Computed values

r²SCAN+rVV10//rev-vdW-DF2 predicts that SiH4 adsorbed on Mo(321) precovered with 6.3 I per nm² (1.11 nm² cell) (remark: the same calculation in rev-vdW-DF2 missed its lab check on clean surfaces; an adsorbed state may be short-lived; it may split as it lands) has a ΔE_ads (negative for stable adsorption) of -1.26 eV. HSE06 ΔSCF on r²SCAN geometries gives Al on Mg's site next to Ga on Mg's site in MgO (Fm-3m) (charge 0, atom: Al with 6 O at 1.93 to 2.00 Å, part of the defect) (remark: such values missed their lab check, which had only other elements) a ΔE_B(Al 2p) relative to Al_Mg (q = +1) of -0.47 eV. r²SCAN on HSE06 geometries gives the complex formed by a gallium-on-arsenic antisite defect and an arsenic-on-gallium antisite defect in GaAs (charge +1, spin 1/2, about Cs symmetry, nucleus: Ga with 3 As at 2.43 to 2.48 Å and 1 Ga at 2.49 Å, 2.49 Å from the atom with the most spin, mean of 2 alike) (remark: probably depends on the cell's size; sensitive to the k-mesh) a Voronoi spin population of the atom of 0.109 electrons. PBE0-D3(BJ) on r²SCAN+rVV10 geometries gives the reaction Si-O + HBr → Si-Br + H-O of one molecule with one Si-O bond in amorphous Si28B6P4O75 (BPSG, 3 B : 2 P : 14 Si) (mean value for 3 representative bonds) (remark: the same calculation in r2SCAN+rVV10 missed its lab check on reaction energies; the glass is a bond-switching model; at some sites the attacked bond doesn't fully break) an energy of reaction from the separated gas molecule and glass, negative when energetically favored of 1.10 eV. PBEsol on HSE06 geometries gives an N dangling bond (backed by three Ga) (charge -1; 1.0 Å into the Al0.25Ga0.75N from the interface at the N face (000-1) of Al0.25Ga0.75N; nearest its centre are N at 0.0 Å, Ga at 1.9 Å and Ga at 1.9 Å) in a stack of Al2O3-on-Al0.25Ga0.75N heterostructure with (0001) substrate orientation (remark: atoms' shifts narrowly missed their lab check; one small model of the interface; the glass has partly ordered) a defect-induced initial-state ΔE_B(O 1s) for one atom at a distance of 3.5 Å from the defect center of -0.38 eV and a defect-induced initial-state ΔE_B(O 1s) for one atom at a distance of 3.6 Å from the defect center of -0.41 eV. HISS predicts that the complex formed by interstitial oxygen and interstitial fluorine in Si (net magnetization 1 μB (q = 0), 0 μB (q = -1), metastable geometry for q = 0) (remark: one charge is never the lowest (negative U); such values missed their lab check) has an E_em for electron capture at q = 0 (vertical, if radiative) of 0.34 eV and a vertical optical ionization energy, hole to the valence band, initial charge state 0 of 1.08 eV. HSE06 ΔSCF on r²SCAN+rVV10 geometries predicts that an F atom (bonded to 4 Hf of the surface) of reacted NF3 (split into NO (with O from the slab, with no bond to the surface) and 3 × F (on Hf)) on F-terminated amorphous HfO2 (6.7 F nm⁻²) (0.84 nm⁻² coverage) (remark: its lab check passed, but had no case like this; one small patch, and a learned potential made the glass; the surface is metastable, as it has a lower form; other products may be lower) has a binding energy E_b of the fluorine 1s level with respect to the vacuum level of the surface without adsorbates (calibrated to one measured line) of 691.21 eV. DD-PBE0 on HSE06 geometries predicts that Ga on Hf's site next to Ta on Hf's site in HfZrO4 (Pc) (polar orthorhombic phase, Hf and Zr in alternate (001) planes, charge +1, spin 1/2, about C1 symmetry, nucleus: Ga with 6 O at 1.97 to 2.05 Å, part of the defect, 2.02 Å from the atom with the most spin) (remark: a lower, rearranged state exists) has a nuclear quadrupole coupling constant (NQCC) of gallium-69 of 12.9 MHz and a Voronoi spin population of the atom of -0.009 electrons. HSE06 gives a Zr atom (bonded to 7 O at 2.01 to 2.60 Å; 3.0 Å from the defect's centre; 0.8 Å into the amorphous ZrO2 from the interface) at an O vacancy (charge 0; 2.8 Å into the amorphous ZrO2 from the interface) in a stack of amorphous ZrO2 on amorphous SiO2 (remark: one small model of the interface; includes a wider rearrangement of the stack; atoms move off their sites) a ground-state IAO charge of Zr of 1.28 e. G0W0@ωB97X-D3(BJ)//ωB97X-D3(BJ) predicts that gaseous Ge(hmds)(OH) (name: (bis(trimethylsilyl)amido)(hydroxo)germanium) has a binding energy of occupied level 1, counted from the highest, with levels of like energy grouped of 9.0 eV, a binding energy of occupied level 2, counted from the highest, with levels of like energy grouped of 9.3 eV, a binding energy of occupied level 3, counted from the highest, with levels of like energy grouped of 10.5 eV, a binding energy of occupied level 4, counted from the highest, with levels of like energy grouped of 10.7 eV, a binding energy of occupied level 5, counted from the highest, with levels of like energy grouped of 11.4 eV and a binding energy of occupied level 6, counted from the highest, with levels of like energy grouped of 11.7 eV. r²SCAN on HSE06 geometries predicts that P on Si's site next to P on Si's site in Si2N2O (Cmc21) (charge +1, spin 1/2, about C1 symmetry, nucleus: O with 1 P at 1.50 Å, 2.22 Å from the atom with the most spin) (remark: this charge is never the stable one) has an oxygen-17 quadrupole coupling constant (QCC) of -4.86 MHz and a Voronoi spin population of the atom of 0.170 electrons. RPBE//rev-vdW-DF2 gives the reaction Ti(N(CH3)2)2Cl2* → Ti(CH3NCH2)(N(CH3)2)Cl2* + H* on Al-terminated Al3Ti(110) precovered with 5.0 C2H5 per nm² (supercell area of 1.4 nm²) (remark: the barrier may be too high, as the path starts above the reactants' lowest state; the program warned about an electronic state; the layer rearranges into a higher form than its reference, and a lower one may exist; the reactant is unbound in this method, so this means little) a forward activation barrier from the adsorbed reactant of 2.79 eV. ωB97X-D3(BJ) predicts that the reactant complex of the gas-phase ligand exchange NiCp(NO) + AlCl3 → NiCl(NO) + AlCpCl2 (S = 0) (remark: spin-contaminated) has an Al–C distance (bond formed in the reaction) of 4.76 Å and an aluminum-carbon bond order from Mayer analysis for the bond that the reaction forms of 0.00. r²SCAN molecular dynamics gives the recoil ejection of Cl from the surface of reconstructed amorphous SiO2 with OH, plus 2.8 HCl per nm² (kick along the outward normal to the Cl atom, which has no covalent bonds to the surface and lies 0.25 Å below the highest atom, 1.45 nm² cell at 0 K, one trajectory after a recoil of 1.915 eV, the departing fragment being the kicked atoms with any ligands that hung on them, less any that have broken away) (remark: may be off, as the trajectory didn't conserve energy well; a learned potential made the glass) a sum of the atomic-sphere magnetic moments of the departing fragment at 185.8 fs of 0.00 μB and a sum of the atomic-sphere magnetic moments of the departing fragment at 233.8 fs of 0.00 μB. r2SCAN predicts that an O atom (bonded to 2 In and 2 Zn; 3.64 Å from the defect) at interstitial H (charge +1; as a hydroxyl; nearest metals In at 2.5 Å, In at 2.5 Å, In at 2.6 Å, In at 2.7 Å and In at 3.5 Å) in a-InZnO (In:Zn = 1:2) (remark: such values missed their lab check; a learned potential made the glass; includes a lasting rearrangement of the glass) has a ¹⁷O quadrupole coupling constant (C_Q) of 1.88 MHz and a η_Q of 0.55. LAK gives Pt3Ge2 (Cmcm) (remark: not checked against measurements; the lattice has imaginary phonons at 295 K in one or more functionals) a total Fermi surface area, summed over both spins of 23.6 Å⁻², an average Fermi velocity of 7.69 ×10⁵ m/s and a DOS at E_F of 0.342 states/(eV atom). r²SCAN+rVV10 gives a single Zr adatom on bare TiC(100) (remark: this method missed its lab check on barriers) an activation energy for adatom hopping along the easiest direction of 0.520 eV. HISS predicts that a near-interface N dangling bond back-bonded to two Si for Si3N4 on polar Al0.25Ga0.75N faces (a-Si3N4/Al0.25Ga0.75N(000-1) N-face, interface 2, 2.6 Å into the a-Si3N4) (remark: one site in one model; shallow levels aren't counted) has a q(E_F = E_VBM), Al0.25Ga0.75N of 1 e and a stable charge state for the Fermi level at the Al0.25Ga0.75N conduction band minimum of -1 e. PBEsol on HSE06 geometries predicts that Ge on Al's site next to Zr on Al's site in alpha-Al2O3 (R-3c) (charge -1, spin 1/2, about C3 symmetry, nucleus: Al with 6 O at 1.79 to 1.99 Å, 2.99 Å from the atom with the most spin, mean of 3 alike) has an aluminum-27 nuclear quadrupole coupling eQV_zz/h of -4.48 MHz and a Voronoi spin population of the atom of 0.002 electrons. RPBE//rev-vdW-DF2 predicts that N(CH3)3 transfer from adsorbed AlH2(N(CH3)3) to the Al-terminated NiAl(100) surface (leaving adsorbed AlH2) (remark: only an estimate, as no saddle converged) has a forward activation barrier from the adsorbed reactant of 0.85 eV. LAK on r²SCAN geometries predicts that an O atom (neighbours Ga at 1.90 Å (which has 4 O), Ga at 1.91 Å (4 O), Ga at 1.93 Å (4 O); 2.78 Å from the defect) at an O vacancy (charge 0; the missing O was bonded to 2 Ga and 1 Zn; nearest metals Ga at 1.7 Å, Zn at 1.7 Å, Ga at 2.4 Å, Ga at 3.2 Å and Ga at 3.5 Å) in amorphous Ga-Zn oxide (Ga:Zn = 2:1) (remark: such values missed their lab check; a learned potential made the glass) has a ¹⁷O quadrupole coupling constant (C_Q) of 5.89 MHz and a η_Q of 0.18. HSE06 on r²SCAN geometries gives an O atom (bonded to 3 Ga at 1.82 to 1.98 Å) in amorphous In-Ga-Zn-O (In:Ga:Zn = 1:2:1) (quenched, defect-free, sample ID 8) (remark: such values missed their lab check; a learned potential made the glass) a ¹⁷O quadrupole coupling constant (C_Q) of -2.87 MHz. PBEsol + Landauer transport predicts that Mo at the Al site of the Σ11 (113) symmetric tilt grain boundary about [1-10] in L1₂ Al3Sc (segregant areal density 0.9 nm^-2) (remark: the same calculation in r2SCAN missed its lab check on pure metals' clean boundaries; may not be converged) has a solute-induced increase in specific grain boundary resistance of -0.060 fΩ m², an area-specific resistance of 1.66 fΩ m², a mean electron reflectivity of 48.8 % and an area-normalised Landauer conductance, G/A of 0.2943 ×10¹⁵ S/m². CCSD(T)//ωB97X-D3(BJ) predicts that the gas-phase dissociative ionization e⁻ + Mg(NMe2) → Mg + NMe2⁺ (rearranged) + 2 e⁻ (remark: not checked against measurements) has a thermochemical threshold E_th(0 K) of 7.04 eV. TASK on r²SCAN geometries gives heavily manganese-doped 3C-SiC (F-43m, doping concentration 1.5×10²¹ cm⁻³, 3.12% C-site substitution) (neutral dopant superlattice, lattice fixed at the undoped r2SCAN value, C_s site, without SOC) (remark: not checked against measurements; another form is close in energy, and other methods may prefer it) a mean energy of the minority-spin Mn d level in the conduction band above the valence band edge of 3.96 eV, an E_min − E_VBM of the minority-spin Mn d level in the conduction band of 2.47 eV, a top of the minority-spin Mn d-derived conduction-band states, measured from the valence band maximum of 5.45 eV, a filling fraction of the minority-spin Mn d level resonant with the conduction band of 0.0 % and a Mn-projected weight of the minority-spin Mn d level within the conduction band of 42 %. harmonic transition-state theory on r²SCAN+rVV10//rev-vdW-DF2 predicts that CHCCCO* → CHCC* + CO* on Ir(100) (remark: the same calculation in rev-vdW-DF2 missed its lab check on barriers) has a decadic logarithm of the forward rate coefficient in s⁻¹ at 200 °C of 8.9, a decadic logarithm of the forward rate coefficient in s⁻¹ at 300 °C of 9.7, a decadic logarithm of the forward rate coefficient in s⁻¹ at 400 °C of 10.3 and a log10 of the reverse rate constant in s⁻¹ at 300 °C, per site at unit coverages of 2.1. HSE06 (partly with r²SCAN force constants) + T-matrix and Boltzmann transport predicts that interstitial zinc in beta-Si3N4 (neutral defect, directionally averaged) (remark: the same calculation in r2SCAN missed its lab check; this method makes the pure crystal's conductivity far too high; a defect's relative effect may be much too large; rough, as an atom is too loosely held to be harmonic) has a defect density required to reduce the lattice thermal conductivity by 10% at 300 K of 9.8e+18 cm^-3 and a defect density required to reduce the lattice thermal conductivity by 50% at 300 K of 1.5e+20 cm^-3. r²SCAN+rVV10 gives C on Te's site in Bi3SbTe6 (R-3m) (an ordered alloy, on the 6c site with 3 Bi neighbours at a mean 3.07 Å) (remark: a lower state may be missing; the spin is unsure) a number of unpaired electrons in the -1 charge state of 1 and a number of unpaired electrons in the -2 charge state of 0.0. HISS gives a phosphorus-on-aluminum substitution in AlN (spin state with total moment 0 μB for defect charge 0 and 1 μB for defect charge -1) (remark: one charge is never the lowest (negative U); the carrier changes its orbital on the way; such barriers missed their lab check, and real ones can be far lower) a Marcus barrier height for electron trapping at the defect with charge 0 of 0.08 eV. ωB97M-V/SMD//B3LYP-D4 predicts that the attack by water, facilitated by aqueous H2PO4⁻, that cleaves the Si–N linkage of a Si(NHSiH3)3-NH2 cluster representing silicon nitride (3 additional explicit H₂O, etchant at 1 mol L⁻¹, alternative pathway (associative) rather than the lowest found) (remark: this method missed its lab check; ωB97M-V's Si-N barriers are far below those from measured etch rates) has a Gibbs free energy barrier at 25 °C (largest rise from the reactants or any preceding minimum) of 54.8 kJ/mol. r²SCAN-D4//ωB97X-D3(BJ) predicts that gas-phase ligand exchange between TiBr4 and TiCl4 to form TiBr3Cl and TiBrCl3 (remark: not checked against measurements) has a 298 K enthalpy of the transition structure for elementary step 1 of 2 on the singlet PES relative to infinitely separated reactants of 18.5 kJ/mol. TASK on r²SCAN geometries predicts that InGaZnO4 (R3m) with W on 4% of the Zn sites (4.9×10²⁰ cm⁻³) (crystal with Ga and Zn in separate layers, periodic array of neutral dopants, at the undoped r2SCAN lattice, site symmetry 3m, no spin-orbit coupling) (remark: not checked against measurements) has a W contribution to the conduction band minimum of 0.4 % and a conduction-band-edge spin splitting ΔE_c (minority − majority) of 0.026 eV.